{"compound": "RuSi37", "space_group": "R3", "method": "r²SCAN", "formation enthalpy [eV per atom]": 0.03}
{"compound": "650 °C-grown Ge_(1−x)Si_x:Ga (x = 10%, Ga concentration 10^20.1 cm⁻³)", "method": "VASP (PBEsol)", "remark": "an upper limit", "log10 of the compensating charge concentration in cm⁻³": 12}
{"compound": "PbMg(BO3)2", "space_group": "R-3", "method": "a calculation of effective masses (r2SCAN on HSE06+D3's structure, without spin-orbit coupling)", "smallest principal effective mass of holes [m0]": 2.34, "hole effective mass in the heaviest direction [m0]": 33.63, "energy separation between the highest and second-highest valence bands at the VBM k-point [eV]": 0.31, "closest approach in energy of the next band to the lowest conduction band in the vicinity of the CBM [eV]": 4.53, "minimum energy spacing between the highest and second-highest valence bands near the band edge [eV]": 0.01}
{"compound": "TaOF2", "space_group": "Cmmm", "system": "(110) surface", "method": "HSE06, with the vacuum from r2SCAN+rVV10", "HSE06 ionization potential [eV]": 6.53, "HSE06 electron affinity of the most stable surface [eV]": 5.40}
{"compound": "SrLa2Cu6", "space_group": "P6/mmm", "method": "r²SCAN", "density ρ [g/cc]": 6.49, "E_hull (compound itself excluded from the hull) [meV per atom]": 19, "atomization energy per atom [eV per atom]": 3.81, "DOS at the Fermi level [per eV per atom]": 0.60}
{"compound": "LuTeBr", "space_group": "C2/m", "method": "r2SCAN+D4", "density ρ [g/cc]": 6.19, "E_hull (compound itself excluded from the hull) [meV per atom]": 35}
{"compound": "NiSe2", "space_group": "P-1", "expt.": "NiSe2 (Pa-3): formation enthalpy -26 kcal/mol (298 K)", "method": "r2SCAN+rVV10", "formation enthalpy [eV per atom]": -0.26}
{"compound": "Cd3BeTe4", "space_group": "I-42m", "method": "r²SCAN", "magnetization M [Bohr magnetons per atom]": 0.00}
{"compound": "RbAu2Ge2 (001)", "space_group": "Cmcm", "method": "PBE", "specific surface energy [J m-2]": 0.24}
{"compound": "nitrogen-doped GeO2 containing 40 mol% SnO2, with a dopant concentration of 10^18.3 cm⁻³, after growth in 10^−0.5 bar of hydrogen at 700 °C and anion share 0.9", "method": "Our DFT code (r2SCAN)", "remark": "hydrogen from H2 or its compound with the anion, whichever gives it the lower chemical potential", "Fermi energy at 300 K [eV]": 1.43, "E_A − E_V [eV]": 1.48, "dopant chemical potential relative to saturation [eV]": 2.92}
{"compound": "cubic Laves phase SrPd2", "space_group": "Fd-3m", "system": "(100) surface", "method": "r²SCAN", "specific surface energy [J m-2]": 1.06}
{"compound": "delafossite EuCuO2", "method": "r²SCAN", "remark": "the magnetic order is undecided", "magnetization M [Bohr magnetons per atom]": 1.50}